Computed values

Calculations on gallium replacing scandium (next to 3 Se and 3 Te) in Sc3Te2Se2 (P-1) (1 in 12) with HSE06 yield a DOS within ~0.4 eV of EF of 0.212 states/eV per atom.

Calculations on NbTi2CN2 (I4/mmm) with HSE06 yield a DOS within ~0.4 eV of EF of 0.298 states/eV per atom.

With r2SCAN+SOC, we obtain for MoTa7Si4 (Immm) (close pair) a DOS within ~0.4 eV of EF of 0.545 states/eV per atom and a pair association energy (negative favors association) of 0.110 eV.

Calculations on antimony replacing tellurium in WTaS2Te2 (P-6m2) (1 in 8) with vdW-DF2 yield a DOS within ~0.4 eV of EF of 0.564 states/eV per atom.

With r2SCAN+rVV10, we obtain for a neutral cobalt-on-manganese antisite defect in SnCo2Mn (P4/mmm) (32-atom cell) a DOS within ~0.4 eV of EF of 0.614 states/eV per atom, a spin polarisation in the vicinity of the Fermi level of -12.45 %, a total spin moment per cell of 42.17 μB and a maximum atom-resolved spin moment of 3.561 μB.

Calculations on niobium replacing tantalum in Pd6MnTa (P4/mmm) (1 in 4) with GGA-PBEsol yield a DOS within ~0.4 eV of EF of 0.434 states/eV per atom, a spin polarisation in the vicinity of the Fermi level of 24.75 %, a total spin moment per cell of 18.07 μB and a maximum atom-resolved spin moment of 4.061 μB.

With GGA-PBEsol, we obtain for lead replacing indium in InAg3Au (R3m) (1 in 7) a DOS within ~0.4 eV of EF of 0.301 states/eV per atom.

Calculations on Os substituting for Ru in SrRuGe3 (I4mm) (1 in 5) with HSE06 yield a DOS within ~0.4 eV of EF of 0.449 states/eV per atom.

With HSE06, we obtain for C substituting for N (next to 1 Cr, 1 Ti and 4 W) in TiWCr2N2 (P4mm) (1 in 8) a DOS within ~0.4 eV of EF of 0.292 states/eV per atom.

Calculations on WMo3S6 (Pm) with GGA-PBEsol yield a DOS within ~0.4 eV of EF of 0.394 states/eV per atom and an enthalpy of mixing ΔH_mix from the P21/m end members Mo2S3 and W2S3 of -7.149 meV/atom.

With HSE06, we obtain for a neutral gallium vacancy defect in Ga2Au8Mg (P-1) (33-atom cell) a DOS within ~0.4 eV of EF of 0.214 states/eV per atom.

With mBEEF, we obtain for a sheet of Ta3Mo3S5NSe6 (close pair) (remark: doubtful: the cells may differ in a second way, such as a distortion that only some of them made, so their differences needn't come from the stated change) a DOS within ~0.4 eV of EF of 0.375 states/eV per atom.